Q: What does r2SCAN give for Ca₂₆F₅₄Zn (Fm3̄m)?
A: The energy of formation is -4.19 eV per atom.

Q: What does HSE06 give for AgNbO3 (R3c)?
A: The net moment is 0.00 μB per atom.

Task: estimate the r2SCAN result for the (010) surface of Mg4In (P21/m).
Answer: adsorption energy of whole NH3 in r2SCAN -0.67 eV

Q: What does r2SCAN give for Ge₅Mn₂Os (P4̄n2)?
A: The density is 9.13 g/cm³, the energy above competing phases is 133 meV/atom, the cohesive energy is 4.21 eV/atom and the states at Fermi level is 0.22 per eV per atom.